First-principles data

AM05 predicts that C6CoCs2LiN6 (Fm-3m) has a computed widest gap near the Fermi level of 4.248 eV and a computed gap between filled and empty levels of 4.248 eV.